compound; space group; case; functional; remark; result
LaNiBi; F-43m; (110) surface, 9.4 Å film; hybrid DFT (HSE06); -; calculated band gap 0.68 eV
RbScTl2Cl6; R3; Zn substituting for Tl (site 1 of 2), 25% Zn; PBEsol+SOC; -; "net spin moment of the cell 1 μB; largest spin moment on one atom 0.304 μB; largest orbital moment on one atom, in size 0.000 μB"
MnNiN2; I-42d; (110) surface, 7.5 Å film; DFT (r2SCAN); -; work function 5.03 eV
Zr₂MoSi₆(001) surface; C222; 6.7 Å thin film; HISS+SOC; doubtful: it includes the strain energy of another functional's geometry; surface energy 1.95 J/m²
Zr₅S₈; R3̄m; point defect Te(S) (4-fold site), 1 in every 32 substituted; r2SCAN+SOC; doubtful: it includes the strain energy of another functional's geometry; substitution energy 1.75 eV
WTiMo2S8; Imm2; neutral Mo vacancy, 24-atom cell; HSE06+D3(BJ); doubtful: the cell, or its vacuum, may be too small for this result; density of states within about 0.4 eV of the Fermi level 0.264 states/eV per atom
Si₃C₂Sn; P3m1; point defect P(C) (site 2 of 4), 1 in every 12 substituted; SCAN; doubtful: it includes the strain energy of another functional's geometry; substitution energy -1.25 eV
AgTlO₂(112̄0) surface; R3̄m; 12.0 Å thin film; MS-PBEl; -; density of states within about 0.2 eV of the Fermi level 0.185 states/eV per atom
NaCaClBr2; Cmcm; (100) surface, 8.2 Å film; WC; -; electron affinity 2.65 eV
InGa₇Se₅S₃; P1; point defect Te(S) (site 3 of 3), 1 in every 6 substituted; HSE06+D3(BJ); -; "calculated widest gap near the Fermi level 1.912 eV; calculated gap between filled and empty levels 1.912 eV"
CuAu2Te4; C2/m; neutral Cu vacancy, 28-atom cell; hybrid DFT (HSE06); -; density of states within about 0.4 eV of the Fermi level 0.430 states/eV per atom
MoCoRhCu; I-4m2; -; hybrid DFT (HSE06); -; "density of states within about 0.4 eV of the Fermi level 0.424 states/eV per atom; shear modulus (Hill average) 103.3 GPa; Young's modulus (Hill average) 273.8 GPa; energy of mixing from MoRh2Cu and MoCo2Cu in the I4/mmm structure 13.38 meV/atom; Poisson's ratio (Hill average) 0.325; longitudinal speed of sound in a polycrystal 6.120 km/s"